Calculated properties

According to DFT (r2SCAN), LaMg3 in Fm-3m has a density of 3.35 g/cm³, an energy above competing phases of -22 meV/atom and a states at Fermi level of 0.50 per eV per atom. At the r²SCAN+U level, BaNiO2 in Pmmm shows a density of 6.15 g/cm³. At the r²SCAN+U level, F7FePb in C2/c shows a density of 5.40 g/cm³. According to r²SCAN+U, molybdenum pentoxide (Mo2O5) in Fddd has a density of 4.28 g/cm³ and an energy above competing phases of 117 meV/atom. At the DFT (r2SCAN) level, Be3Mn2Rh in P63/mmc shows a density of 6.01 g/cm³, a cohesive energy of 4.23 eV/atom and a states at Fermi level of 0.353 per eV per atom. In experiments on CuGaO2 (R-3m), the density is 6.034 g/cm³ (X-ray). According to DFT (r2SCAN), 3R-copper gallium oxide has a density of 6.30 g/cm³, an energy above competing phases of -16 meV/atom and a cohesive energy of 4.61 eV/atom. According to DFT (r2SCAN), Ca2Pb3SrZn3 in P3m1 has a density of 6.82 g/cm³, an energy above competing phases of 40 meV/atom, a cohesive energy of 2.55 eV/atom and a states at Fermi level of 0.31 per eV per atom. In the lab, V3O5 (Magnéli phase, P2/c) shows a density of 4.76 g/cm³. According to DFT (r2SCAN), trivanadium pentoxide (V3O5) in Cmcm has a density of 4.39 g/cm³, an energy above competing phases of 21 meV/atom, a cohesive energy of 6.18 eV/atom and a states at Fermi level of 0.24 per eV per atom. According to DFT (r2SCAN), LiPS3 in C2/m has a density of 2.10 g/cm³, an energy above competing phases of 16 meV/atom and a cohesive energy of 3.44 eV/atom. At the DFT (r2SCAN) level, InS3Si in R-3 (treated as non-magnetic) shows a density of 3.48 g/cm³ and a cohesive energy of 3.91 eV/atom. At the r²SCAN+rVV10 level, europium diselenide (EuSe2) in Fddd shows a density of 6.42 g/cm³, a cohesive energy of 4.22 eV/atom and a states at Fermi level of 1.14 per eV per atom. Measurements on Y2Se3 (Fddd) find a density of 5.13 g/cm³. At the DFT (r2SCAN) level, yttrium(III) selenide (Y2Se3) in Pnma (treated as non-magnetic) shows a density of 5.58 g/cm³ and a cohesive energy of 5.33 eV/atom.